DFT results

PBE0-D3(BJ)//ωB97X-D3(BJ) gives the gas-phase dissociative electron attachment e⁻ + SiF2Cl2 → SiFCl2⁻ + F (remark: not checked against measurements) a thermodynamic threshold energy at 0 K of 3.80 eV.